Computed values

* Bi12SiO20 (bismuth silicon oxide) [I23]: revPBE cell length a 10.406 Å; vs measured: a = 10.1 Å (cubic, single crystal)
* Ba2Cu3O4Cl2 [I4/mmm]: RPBE (remark: in its own antiferromagnetic order) magnetic moment per atom 0.00 Bohr magnetons per atom